clean Si(001)-(2×1) surface, ε_xx = ε_yy = +1.5%, reaction SiH4(g) → SiH3* + H* (dissociative adsorption) at the two atoms of one dimer (bare Si and bare Si), 2.44 nm² surface cell | transition-state theory on r2SCAN+rVV10 (remark: this method missed its lab check on barriers) | common logarithm of the rate constant in s⁻¹ for the adsorbed reactant to cross the barrier at 800 °C: 11.1 | common logarithm of the rate constant in s⁻¹ for the adsorbed reactant to cross the barrier at 1000 °C: 11.3
H-covered Si₀.₅Ge₀.₅(001)-2×1, coherently strained to Si (−2.0% in-plane strain), reaction H* + H* → H2(g) (recombinative desorption) at the two atoms of one dimer (Si-H and Ge-H), 2.36 nm² surface cell | transition-state theory on r2SCAN+rVV10 (remark: this method missed its lab check on barriers; a higher saddle may lie on the way; one random arrangement of the alloy; other bonds change too; the surface rearranged as it relaxed) | log10 of the rate constant in s⁻¹ at 400 °C: -2.7 | log10 of the rate constant in s⁻¹ at 600 °C: 1.0 | log10 of the rate constant in s⁻¹ at 800 °C: 3.4 | log10 of the rate constant in s⁻¹ at 1000 °C: 5.0
α-cristobalite SiO₂(101) terminated by 4.9 non-geminal single silanol groups per nm², reaction B-O-H* + Hf(NMe2)4 → B-O-Hf(NMe2)3* + HNMe2 (next cycle's ligand exchange; following O-H* + BCl3 → O-BCl2* + HCl and then O-BCl2* + H2O → O-BCl(OH)* + HCl and then O-BCl(OH)* + H2O → O-B(OH)2* + HCl; the grafted B is bonded to one O of the surface), 1.63 nm² surface cell | transition-state theory on RPBE//r2SCAN+rVV10 (remark: r2SCAN+rVV10 missed its lab check on barriers; a lower path may exist; the products lie above the transition state) | common logarithm of the rate constant in s⁻¹ for the adsorbed reactant to cross the barrier at 100 °C: 5.1 | common logarithm of the rate constant in s⁻¹ for the adsorbed reactant to cross the barrier at 200 °C: 6.7 | common logarithm of the rate constant in s⁻¹ for the adsorbed reactant to cross the barrier at 300 °C: 7.7 | common logarithm of the rate constant in s⁻¹ for the adsorbed reactant to cross the barrier at 400 °C: 8.4